Simulation summary

According to G₀W₀@r2SCAN, before the exciton, KAuF4 [I4/mcm] has a theoretical QP gap Eg (G₀W₀, no e–h interaction) of 6.86 eV.
According to G₀W₀@r2SCAN, before the exciton, MgSiF6 [I4/m, tetragonal] has a theoretical QP gap Eg (G₀W₀, no e–h interaction) of 13.38 eV.
According to G₀W₀@r2SCAN, before the exciton, CaHBr [P4/nmm, tetragonal] has a theoretical QP gap Eg (G₀W₀, no e–h interaction) of 6.62 eV.
At the G₀W₀@r2SCAN, before the exciton level, Rb2Li2SnO4 [C2/m] shows a theoretical QP gap Eg (G₀W₀, no e–h interaction) of 5.20 eV.
According to G₀W₀@r2SCAN, before the exciton, YInCl4 (yttrium indium chloride) [P2/c, monoclinic] has a theoretical QP gap Eg (G₀W₀, no e–h interaction) of 5.71 eV.
At the G₀W₀@r2SCAN, before the exciton level, BeSO4 [I-4, tetragonal] shows a theoretical QP gap Eg (G₀W₀, no e–h interaction) of 11.09 eV.
At the G₀W₀@r2SCAN, before the exciton level, ordered Ba0.8Ca0.2S [R-3m, rhombohedral] shows a theoretical QP gap Eg (G₀W₀, no e–h interaction) of 3.78 eV.
At the G₀W₀@r2SCAN, before the exciton level, Ba2NH [R-3m, rhombohedral] shows a theoretical QP gap Eg (G₀W₀, no e–h interaction) of 2.09 eV.
At the G₀W₀@r2SCAN, before the exciton level, BaSrZrSnO6 [F-43m, cubic] shows a theoretical QP gap Eg (G₀W₀, no e–h interaction) of 6.53 eV.
According to G₀W₀@r2SCAN, before the exciton, Cs3PO3S [P21/m, monoclinic] has a theoretical QP gap Eg (G₀W₀, no e–h interaction) of 5.49 eV.
At the G₀W₀@r2SCAN, before the exciton level, cubic Rb2Se shows a theoretical QP gap Eg (G₀W₀, no e–h interaction) of 3.69 eV.
According to G₀W₀@r2SCAN, before the exciton, LaH2Br [R-3m, rhombohedral] has a theoretical QP gap Eg (G₀W₀, no e–h interaction) of 4.14 eV.
At the G₀W₀@r2SCAN, before the exciton level, Ca2VO4Cl [Pbcm, orthorhombic] shows a theoretical QP gap Eg (G₀W₀, no e–h interaction) of 6.32 eV.
According to G₀W₀@r2SCAN, before the exciton, Na2SrMg(PO4)2 [P21/c] has a theoretical QP gap Eg (G₀W₀, no e–h interaction) of 8.79 eV.
At the G₀W₀@r2SCAN, before the exciton level, anhydrite (CaSO4) [Cmcm] shows a theoretical QP gap Eg (G₀W₀, no e–h interaction) of 9.71 eV.
At the G₀W₀@r2SCAN, before the exciton level, Cs2ScBr5 (cesium scandium bromide) [Cmcm, orthorhombic] shows a theoretical QP gap Eg (G₀W₀, no e–h interaction) of 5.91 eV.
According to G₀W₀@r2SCAN, before the exciton, Cs3BP2 [R-3m, rhombohedral] has a theoretical QP gap Eg (G₀W₀, no e–h interaction) of 3.15 eV.
At the G₀W₀@r2SCAN, before the exciton level, calcite-type AlBO3 [R-3c, rhombohedral] shows a theoretical QP gap Eg (G₀W₀, no e–h interaction) of 9.44 eV.
At the G₀W₀@r2SCAN, before the exciton level, Ba2AlTaO6 (barium aluminum tantalum oxide) [Fm-3m, cubic] shows a theoretical QP gap Eg (G₀W₀, no e–h interaction) of 5.70 eV.
According to G₀W₀@r2SCAN, before the exciton, BaMgNH [P4/nmm, tetragonal] has a theoretical QP gap Eg (G₀W₀, no e–h interaction) of 3.21 eV.
At the G₀W₀@r2SCAN, before the exciton level, Li2BeH4 (lithium beryllium hydride) [P21/c, monoclinic] shows a theoretical QP gap Eg (G₀W₀, no e–h interaction) of 7.27 eV.
According to G₀W₀@r2SCAN, before the exciton, SrBe3O4 (strontium beryllium oxide) [P-62c, hexagonal] has a theoretical QP gap Eg (G₀W₀, no e–h interaction) of 6.78 eV.
According to G₀W₀@r2SCAN, before the exciton, scheelite-type BaMoO4 [I41/a, tetragonal] has a theoretical QP gap Eg (G₀W₀, no e–h interaction) of 6.59 eV.
According to G₀W₀@r2SCAN, before the exciton, SnHPO4 [P21/c] has a theoretical QP gap Eg (G₀W₀, no e–h interaction) of 5.71 eV.